{"compound": "Zr4C2PSe", "space_group": "P-6m2, #187", "system": "at the lattice parameters of Ti4C2PSe", "method": "MACE-MPA-0 (machine-learned potential)", "elastic stiffness constant C44 [GPa]": 241.0, "VRH Poisson's ratio": 0.340, "polycrystalline longitudinal elastic wave velocity v_l [km/s]": 8.703, "isotropic aggregate V_S [km/s]": 4.284, "Debye temperature from elastic constants [K]": 608.7}
{"compound": "RePt5", "space_group": "P-62m", "method": "PET-OMAD-S (machine-learned potential)", "elastic stiffness constant C44 [GPa]": 56.17, "VRH Poisson's ratio": 0.369, "polycrystalline longitudinal elastic wave velocity v_l [km/s]": 4.264, "isotropic aggregate V_S [km/s]": 1.941, "Debye temperature from elastic constants [K]": 265.1}
{"compound": "SrGeV2O8", "space_group": "P-3, #147", "method": "PET-MAD-S 1.6+D3(BJ) (machine-learned potential)", "elastic stiffness constant C44 [GPa]": 40.73, "VRH Poisson's ratio": 0.137, "polycrystalline longitudinal elastic wave velocity v_l [km/s]": 4.424, "isotropic aggregate V_S [km/s]": 2.869, "Debye temperature from elastic constants [K]": 395.3}
{"compound": "LiNbPtZn", "space_group": "F-43m, #216", "method": "DFT-r2SCAN", "elastic stiffness constant C44 [GPa]": 121.8, "VRH Poisson's ratio": 0.298, "polycrystalline longitudinal elastic wave velocity v_l [km/s]": 5.048, "isotropic aggregate V_S [km/s]": 2.707, "Debye temperature from elastic constants [K]": 368.8}
{"compound": "GdSn3", "space_group": "Pm-3m, #221", "method": "DFT-PBEsol", "remark": "not the ground state", "elastic stiffness constant C44 [GPa]": 35.11, "largest atomic spin magnetic moment [Bohr magnetons]": 6.861, "VRH Poisson's ratio": 0.338, "polycrystalline longitudinal elastic wave velocity v_l [km/s]": 3.346, "isotropic aggregate V_S [km/s]": 1.655, "Debye temperature from elastic constants [K]": 188.9}
{"compound": "Co5In2Ni", "space_group": "R3m", "method": "PET-OMat-S (machine-learned potential)", "elastic stiffness constant C44 [GPa]": 54.01, "VRH Poisson's ratio": 0.353, "polycrystalline longitudinal elastic wave velocity v_l [km/s]": 4.555, "isotropic aggregate V_S [km/s]": 2.170, "Debye temperature from elastic constants [K]": 303.2}
{"compound": "Ni6Ge2Si", "space_group": "P-62m, #189", "method": "PET-OMat-S (machine-learned potential)", "elastic stiffness constant C44 [GPa]": 91.92, "VRH Poisson's ratio": 0.378, "polycrystalline longitudinal elastic wave velocity v_l [km/s]": 4.858, "isotropic aggregate V_S [km/s]": 2.156, "Debye temperature from elastic constants [K]": 318.7}
{"compound": "RaPtCl6", "space_group": "R-3m, #166", "method": "PET-MAD-S 1.6 (machine-learned potential)", "elastic stiffness constant C44 [GPa]": 18.78, "VRH Poisson's ratio": 0.258, "polycrystalline longitudinal elastic wave velocity v_l [km/s]": 2.889, "isotropic aggregate V_S [km/s]": 1.649, "Debye temperature from elastic constants [K]": 181.1}
{"compound": "VGe2", "space_group": "P6_222, #180", "method": "PET-OMAD-S (machine-learned potential)", "elastic stiffness constant C44 [GPa]": 107.0, "VRH Poisson's ratio": 0.205, "polycrystalline longitudinal elastic wave velocity v_l [km/s]": 6.085, "isotropic aggregate V_S [km/s]": 3.706, "Debye temperature from elastic constants [K]": 503.2}
{"compound": "AlFeNi2C", "space_group": "P4/mmm", "method": "PET-OMat-S (machine-learned potential)", "elastic stiffness constant C44 [GPa]": 82.21, "VRH Poisson's ratio": 0.305, "polycrystalline longitudinal elastic wave velocity v_l [km/s]": 7.051, "isotropic aggregate V_S [km/s]": 3.733, "Debye temperature from elastic constants [K]": 566.1}
{"compound": "ZrFeSi", "space_group": "P4/nmm, #129", "method": "MACE-MPA-0 (machine-learned potential)", "remark": "doubtful: it relaxed to a cell whose proportions differ from the given one's by over 8%", "elastic stiffness constant C44 [GPa]": 86.11, "VRH Poisson's ratio": 0.277, "polycrystalline longitudinal elastic wave velocity v_l [km/s]": 6.751, "isotropic aggregate V_S [km/s]": 3.748, "Debye temperature from elastic constants [K]": 502.8}
{"compound": "Ba2CaSe3", "space_group": "P-3m1", "method": "SevenNet-0+D3(BJ) (machine-learned potential)", "elastic stiffness constant C44 [GPa]": 28.42, "VRH Poisson's ratio": 0.296, "polycrystalline longitudinal elastic wave velocity v_l [km/s]": 3.808, "isotropic aggregate V_S [km/s]": 2.051, "Debye temperature from elastic constants [K]": 214.7}
{"compound": "Li3VO4", "space_group": "I4/mmm, #139", "system": "at the lattice parameters of Li3NbO4", "method": "DFT-PBEsol", "elastic stiffness constant C44 [GPa]": 96.06, "VRH Poisson's ratio": 0.113, "polycrystalline longitudinal elastic wave velocity v_l [km/s]": 7.223, "isotropic aggregate V_S [km/s]": 4.770, "Debye temperature from elastic constants [K]": 751.4}
{"compound": "TiW2O8", "space_group": "P-3m1, #164", "method": "MACE-MPA-0+D3(BJ) (machine-learned potential)", "elastic stiffness constant C44 [GPa]": 10.36, "VRH Poisson's ratio": 0.402, "polycrystalline longitudinal elastic wave velocity v_l [km/s]": 3.730, "isotropic aggregate V_S [km/s]": 1.512, "Debye temperature from elastic constants [K]": 200.7}
{"compound": "Lu5Se4O", "space_group": "I4/mmm, #139", "method": "SevenNet-l3i5 (machine-learned potential)", "elastic stiffness constant C44 [GPa]": 21.74, "VRH Poisson's ratio": 0.322, "polycrystalline longitudinal elastic wave velocity v_l [km/s]": 3.386, "isotropic aggregate V_S [km/s]": 1.733, "Debye temperature from elastic constants [K]": 209.9}
{"compound": "In4GaSb5", "space_group": "I-4, #82", "method": "DFT (LDA)", "elastic stiffness constant C44 [GPa]": 31.57, "VRH Poisson's ratio": 0.283, "empirical-model Hv [GPa]": 3.680, "polycrystalline longitudinal elastic wave velocity v_l [km/s]": 3.723, "isotropic aggregate V_S [km/s]": 2.047, "Debye temperature from elastic constants [K]": 212.9}
{"compound": "LaRuSbO6", "space_group": "P312, #149", "method": "optPBE-vdW", "elastic stiffness constant C44 [GPa]": 55.26, "largest atomic spin magnetic moment [Bohr magnetons]": 1.461, "VRH Poisson's ratio": 0.333, "polycrystalline longitudinal elastic wave velocity v_l [km/s]": 5.802, "isotropic aggregate V_S [km/s]": 2.903, "Debye temperature from elastic constants [K]": 400.1}
{"compound": "CaSnCl6", "space_group": "R-3, #148", "system": "at the lattice parameters of CaTiCl6", "method": "PET-OMat-S (machine-learned potential)", "elastic stiffness constant C44 [GPa]": 18.49, "VRH Poisson's ratio": 0.263, "polycrystalline longitudinal elastic wave velocity v_l [km/s]": 3.660, "isotropic aggregate V_S [km/s]": 2.075, "Debye temperature from elastic constants [K]": 229.8}
{"compound": "Hg2MgTe3", "space_group": "I4/mmm, #139", "method": "MACE-MPA-0 (machine-learned potential)", "elastic stiffness constant C44 [GPa]": 8.86, "VRH Poisson's ratio": 0.266, "polycrystalline longitudinal elastic wave velocity v_l [km/s]": 2.178, "isotropic aggregate V_S [km/s]": 1.230, "Debye temperature from elastic constants [K]": 131.6}
{"compound": "MgTaPt6", "space_group": "P4/mmm, #123", "method": "SevenNet-0 (machine-learned potential)", "elastic stiffness constant C44 [GPa]": 55.43, "VRH Poisson's ratio": 0.381, "polycrystalline longitudinal elastic wave velocity v_l [km/s]": 3.766, "isotropic aggregate V_S [km/s]": 1.649, "Debye temperature from elastic constants [K]": 220.9}
{"compound": "Hg2SnGeP4", "space_group": "I-4, #82", "method": "DFT-PBEsol", "elastic stiffness constant C44 [GPa]": 44.99, "VRH Poisson's ratio": 0.292, "polycrystalline longitudinal elastic wave velocity v_l [km/s]": 4.283, "isotropic aggregate V_S [km/s]": 2.322, "Debye temperature from elastic constants [K]": 269.0}
{"compound": "Cs2ZnCdAs2", "space_group": "P-4m2", "method": "PET-OMat-S (machine-learned potential)", "elastic stiffness constant C44 [GPa]": 4.75, "VRH Poisson's ratio": 0.231, "polycrystalline longitudinal elastic wave velocity v_l [km/s]": 2.204, "isotropic aggregate V_S [km/s]": 1.304, "Debye temperature from elastic constants [K]": 135.1}
{"compound": "Na3Sr3Sb2Bi", "space_group": "P-62m, #189", "method": "PET-OMat-S (machine-learned potential)", "elastic stiffness constant C44 [GPa]": 22.16, "VRH Poisson's ratio": 0.244, "polycrystalline longitudinal elastic wave velocity v_l [km/s]": 3.369, "isotropic aggregate V_S [km/s]": 1.962, "Debye temperature from elastic constants [K]": 202.1}
{"compound": "Co7Al2", "space_group": "P-3m1, #164", "method": "PET-OMat-S (machine-learned potential)", "elastic stiffness constant C44 [GPa]": 59.10, "VRH Poisson's ratio": 0.345, "polycrystalline longitudinal elastic wave velocity v_l [km/s]": 5.858, "isotropic aggregate V_S [km/s]": 2.849, "Debye temperature from elastic constants [K]": 424.1}
{"compound": "Zr2MoC2", "space_group": "P4/mbm, #127", "method": "PET-OMAD-S (machine-learned potential)", "elastic stiffness constant C44 [GPa]": 128.9, "VRH Poisson's ratio": 0.244, "polycrystalline longitudinal elastic wave velocity v_l [km/s]": 7.162, "isotropic aggregate V_S [km/s]": 4.168, "Debye temperature from elastic constants [K]": 591.7}
{"compound": "RuCu3Ga5", "space_group": "I-4m2, #119", "method": "PET-OMat-S (machine-learned potential)", "elastic stiffness constant C44 [GPa]": 35.60, "VRH Poisson's ratio": 0.393, "polycrystalline longitudinal elastic wave velocity v_l [km/s]": 4.071, "isotropic aggregate V_S [km/s]": 1.711, "Debye temperature from elastic constants [K]": 228.2}
{"compound": "Eu2H3I", "space_group": "P-3m1, #164", "method": "SevenNet-l3i5 (machine-learned potential)", "elastic stiffness constant C44 [GPa]": 19.36, "VRH Poisson's ratio": 0.291, "polycrystalline longitudinal elastic wave velocity v_l [km/s]": 3.210, "isotropic aggregate V_S [km/s]": 1.741, "Debye temperature from elastic constants [K]": 217.5}
{"compound": "Ru4Ni3", "space_group": "I4/mmm", "method": "PET-OMat-S (machine-learned potential)", "elastic stiffness constant C44 [GPa]": 168.1, "VRH Poisson's ratio": 0.282, "polycrystalline longitudinal elastic wave velocity v_l [km/s]": 6.099, "isotropic aggregate V_S [km/s]": 3.363, "Debye temperature from elastic constants [K]": 479.3}
{"compound": "Mo4W5", "space_group": "P-3m1, #164", "method": "PET-OMAD-S (machine-learned potential)", "elastic stiffness constant C44 [GPa]": 113.0, "VRH Poisson's ratio": 0.329, "polycrystalline longitudinal elastic wave velocity v_l [km/s]": 5.240, "isotropic aggregate V_S [km/s]": 2.646, "Debye temperature from elastic constants [K]": 353.9}
{"compound": "Fe6IrAl", "space_group": "R-3m", "method": "PET-OMat-S (machine-learned potential)", "elastic stiffness constant C44 [GPa]": 60.03, "VRH Poisson's ratio": 0.298, "polycrystalline longitudinal elastic wave velocity v_l [km/s]": 5.088, "isotropic aggregate V_S [km/s]": 2.730, "Debye temperature from elastic constants [K]": 393.4}
{"compound": "MnIr3Al2", "space_group": "P-3m1, #164", "method": "PET-OMat-S (machine-learned potential)", "elastic stiffness constant C44 [GPa]": 98.97, "VRH Poisson's ratio": 0.289, "polycrystalline longitudinal elastic wave velocity v_l [km/s]": 5.177, "isotropic aggregate V_S [km/s]": 2.818, "Debye temperature from elastic constants [K]": 389.5}
{"compound": "Ca7As3O2", "space_group": "I4/mmm", "method": "MACE-MPA-0 (machine-learned potential)", "elastic stiffness constant C44 [GPa]": 32.10, "VRH Poisson's ratio": 0.205, "polycrystalline longitudinal elastic wave velocity v_l [km/s]": 5.304, "isotropic aggregate V_S [km/s]": 3.232, "Debye temperature from elastic constants [K]": 377.4}